[PBEsol+DMFT] trigonal Pt2PdNi3 in P3m1, no. 156: largest lasting moment of a d shell in the paramagnet = 0.586 μB, largest instantaneous moment of a d shell = 1.065 μB, mass enhancement of the quasiparticles = 2.411